DFT results

Crystal; System; Functional; E_surf [J/m2]; measured
platinum; (110)-oriented surface, film thickness 20.8 Å; EAM (force field); 1.75; Pt (Fm-3m): mean surface energy = 2.28 J/m² (polycrystal)